Simulation summary

Crystal, Space group, System, Theory, Remark, Surface energy [J/m2]
nickeline (NiAs), P63/mmc, "(11-20) surface, 5.4 Å film", LDA, doubtful: it includes the strain energy of another functional's geometry, 1.38
Si₂CGe, P6₃mc, "(112̄0) facet, 3.4 Å thick layer", optB88-vdW, -, 0.42
PtNiGe₂, Pmn2₁, "(010) facet, 5.6 Å thick layer", r2SCAN, -, 1.42
NiSi, Pmmn, "(100) surface, 8.8 Å film", r2SCAN+rVV10, -, 1.91
alpha-lithium aluminate, R3̄m, "(112̄0) facet, 8.5 Å thick layer", PBEsol, doubtful: it includes the strain energy of another functional's geometry, 2.15
NaHg₂, P6/mmm, "(101̄0) facet, 4.5 Å thick layer", PET-OMAD-S (machine-learned potential), -, 0.52
CuZnS₄, P2₁/c, "(001) facet, 5.9 Å thick layer", PET-OMat-S (machine-learned potential), -, 0.12
Fe₂CoPt, Cmcm, "(001) facet, 6.1 Å thick layer", PBEsol, -, 2.19
HfSnO₄, Cmmm, "(010) facet, 13.6 Å thick layer", PBEsol, -, 1.24
SiGe₂N₄, P2₁/m, "(010) facet, 4.5 Å thick layer", PET-OMAD-S (machine-learned potential), -, 2.40
magnesium tin nitride, P3m1, "(112̄0) facet, 3.5 Å thick layer", vdW-DF2, doubtful: it includes the strain energy of another functional's geometry, 1.19
hcp lutetium, -, "(0001) facet, 13.7 Å thick layer", PBE, -, 1.16